Calculated properties

Formula	Symmetry	Case	Functional	Remark	Surface energy [J/m2]
Ba2Ag2S2Se	C2/m	(001) surface, 5.9 Å film	r²SCAN+SOC	doubtful: it includes the strain energy of another functional's geometry	0.3
NiAgCu2	I4/mmm	(100) surface, 9.3 Å film	PBEsol	-	1.7
W2CoPt	I4/mmm	(100) surface, 5.6 Å film	HSE06	doubtful: it includes the strain energy of another functional's geometry	3.6
Fe-Co-Pt-Ni compound Fe4Co3PtNi2	#99	(110) slab, slab thickness = 6.0 Å	MACE-MPA-0 (machine-learned potential)	-	2.1
SnTe3 (tin telluride)	#123	(110) slab, slab thickness = 15.7 Å	MACE-MPA-0 (machine-learned potential)	-	0.2
(11-20)-oriented LaSnSbO6 surface	#149	slab thickness = 10.7 Å	vdW-DF3-opt2	doubtful: it includes the strain energy of another functional's geometry	1.4
(001)-oriented cesium borohydride surface	#216	slab thickness = 3.6 Å	LDA	doubtful: it includes the strain energy of another functional's geometry	0.1
(311)-oriented L12 ScRh3 surface	-	slab thickness = 4.7 Å	r²SCAN+rVV10	-	2.6
Cu2SnS3	Fdd2	(010) surface, 5.7 Å film	PET-OMat-S (machine-learned potential)	-	0.4
(11-20)-oriented Sc4InGeC2 surface	#187	slab thickness = 8.2 Å	r2SCAN	-	1.5
Sc-Pd-Au-Zn compound ScPdAuZn	#216	(110) slab, slab thickness = 9.0 Å	HISS+SOC	doubtful: it includes the strain energy of another functional's geometry	1.2
Pt3Al	Pm-3m	(311) surface, 3.5 Å film	r2SCAN	doubtful: the cells may differ in a second way, such as a distortion that only some of them made, so their differences needn't come from the stated change	2.1
Sc5ZrN6 (scandium zirconium nitride)	#12	(010) slab, slab thickness = 9.5 Å	MACE-MPA-0 (machine-learned potential)	-	2.5
(010)-oriented CsSnFBr2 surface	#11	slab thickness = 8.7 Å	r2SCAN	-	0.1
K-Li-Ac-Bi compound KLi2AcBi2	#164	(11-20) slab, slab thickness = 7.3 Å	HSE06	-	0.6
(11-20)-oriented HgZnSeTe surface	#156	slab thickness = 10.7 Å	PBEsol	-	0.1
(11-20)-oriented strontium stannate surface	#167	slab thickness = 11.5 Å	PBEsol	-	1.2
Sc-Cu-Ga compound ScCuGa2	#63	(001) slab, slab thickness = 9.5 Å	r²SCAN+SOC	doubtful: it includes the strain energy of another functional's geometry	1.7
(010)-oriented tantalum diarsenide surface	#12	slab thickness = 5.1 Å	PET-MAD-S 1.6 (machine-learned potential)	-	1.8
(010)-oriented HgGeSe surface	#11	slab thickness = 9.9 Å	LDA	doubtful: it includes the strain energy of another functional's geometry	0.5
Rb2MnI6 (rubidium manganese iodide)	#225	(111) slab, slab thickness = 19.2 Å	r2SCAN	-	0.1
Ba-Sr-Pd-Al compound BaSrPdAl	#160	(11-20) slab, slab thickness = 6.6 Å	PET-OMat-S (machine-learned potential)	-	0.4
Rb4GaI5 (rubidium gallium iodide)	#79	(100) slab, slab thickness = 11.2 Å	SevenNet-0+D3(BJ) (machine-learned potential)	-	0.2
Ag2MnCr2S6	C2/m	(010) surface, 5.1 Å film	r²SCAN+rVV10	doubtful: it includes the strain energy of another functional's geometry	1.0
AgCuAu2Sn2	Cmme	(110) surface, 10.6 Å film	BEEF-vdW	doubtful: it includes the strain energy of another functional's geometry	0.6
Ca-Mg-Ag compound Ca3Mg2Ag	#123	(110) slab, slab thickness = 10.5 Å	r²SCAN+D3(BJ)	-	0.7
VW3N4 (vanadium tungsten nitride)	#44	(100) slab, slab thickness = 4.2 Å	SevenNet-l3i5 (machine-learned potential)	-	1.9
In3GaAl2N6	C2	(100) surface, 14.9 Å film	r²SCAN+D3(BJ)	-	2.1
(001)-oriented germanium ditelluride surface	#15	slab thickness = 20.1 Å	MS-B86bl	doubtful: it includes the strain energy of another functional's geometry	0.3
Y3NiGa3Si2 (yttrium nickel gallium silicide)	#189	(10-10) slab, slab thickness = 5.9 Å	r²SCAN+rVV10	-	1.3
Zr-Cu-Ga compound ZrCuGa	#216	(110) slab, slab thickness = 8.4 Å	LDA	doubtful: it includes the strain energy of another functional's geometry	2.2
Nb3Ir4Zn	P4/mmm	(110) surface, 6.1 Å film	PBEsol	-	2.8